Computed values

compound & space group & case & method & remark & vacuum work function [eV] \\
\hline
hexagonal Sc2InSe & P63/mmc & (11-20) facet, thickness t = 9.1 Å & r²SCAN & - & 3.1 \\
ScSeCl & - & Cl_Se^0 defect in a sheet, calculated in a cell of 36 atoms & MS-PBEl & - & 4.3 \\
tetragonal BaAu2Si & I41/amd & (110) facet, thickness t = 5.6 Å & WC & - & 3.8 \\
SrCa2Al & - & (110) film, ~8 Å thick, indexed on the ordered crystal's axes, outermost Ca replaced by La & GGA-PBEsol & - & 3.0 \\
tetragonal YCu4 & I4/mmm & (001) facet, thickness t = 6.7 Å & GGA-PBEsol & - & 3.6 \\
orthorhombic Mg4Sn3 & Immm & (001) facet, thickness t = 11.3 Å & vdW-DF2 & - & 3.7 \\
hexagonal Co3Ni3Cu & P63/m & (0001) facet, thickness t = 10.0 Å & GGA-PBEsol & - & 5.2 \\
monoclinic Co2Pd2Ni5 & C2/m & (100) facet, thickness t = 5.1 Å & GGA-PBEsol & - & 4.5 \\
CaZrP & P4/nmm & (001) surface, 7.7 Å film & HSE & doubtful & 1.9 \\
δ-Pd2Al3 & - & (11-20) facet, thickness t = 6.3 Å & HSE & - & 4.6 \\
monoclinic Hf5In2 & C2/m & (100) facet, thickness t = 12.6 Å & HSE12s & - & 3.7 \\
rhombohedral Sc2In2S & R-3m & (11-20) facet, thickness t = 8.7 Å & r²SCAN & - & 3.1 \\
orthorhombic La3Ga3Ge & Imm2 & (010) facet, thickness t = 6.6 Å & GGA-PBEsol & - & 3.4 \\
VRuRhZn & F-43m & (110) surface, 4.2 Å film & GGA-PBEsol & - & 4.9 \\
trigonal CoCu3Al6 & P3m1 & (11-20) facet, thickness t = 8.1 Å & r2SCAN+rVV10 & - & 4.7 \\
tetragonal Co2B (dicobalt boride) & I4/mcm & (100) facet, thickness t = 9.8 Å & HISS & doubtful & 4.0 \\
monoclinic CoCr2Se4 & C2/m & (110) facet, thickness t = 6.8 Å & r²SCAN & - & 5.1 \\
Sr2RhGa6 & - & (10-10) film, film thickness ~10 Å, plane indexed on the ordered lattice & EV93 & - & 2.4 \\
NbW3Mo2 & Imma & (110) surface, 4.0 Å film & rev-vdW-DF2 & - & 4.2 \\
rhombohedral NiAl6 & R-3 & (10-10) facet, thickness t = 10.5 Å & GGA-PBEsol & - & 4.2 \\
InAu3Sn & Pmmn & (100) surface, 5.5 Å film & MS1 & - & 4.5 \\
Y3MnAl3Ge2 & P-62m & (10-10) surface, 11.9 Å film & HSE & not the ground state & 2.9 \\
hexagonal WNi3 & P63/mmc & (0001) facet, thickness t = 8.4 Å & r²SCAN & - & 5.2 \\
GaAlAs2 & P-3m1 & (11-20) surface, 5.6 Å film & SCAN+rVV10 & doubtful: the cell's symmetry or starting geometry may have kept it from a lower structure & 5.3 \\